DFT results

We ran RPA@r2SCAN on CsLi2Sb (R-3m) and found that its formation energy per atom is -0.70 eV per atom.
When BaCaScTaO$_{6}$ (F-43m) is calculated with PBEsol (remark: doubtful: the cell and its end members may not have kept one structure), the Ba$_{2}$ScTaO$_{6}$–Ca$_{2}$ScTaO$_{6}$ mixing energy (Fm-3m endmembers as reference) is 9.228 meV atom⁻¹.
When Sr$_{2}$CaBN$_{3}$ (P4/mmm) is calculated with PET-OMAD-S (machine-learned potential), the bulk modulus K is 75 GPa.
When La4SnPb3O4 (I4mm) is calculated with HSE12s+SOC (remark: doubtful), the average DOS within approximately ±0.4 eV of the Fermi level is 0.218 states/eV per atom.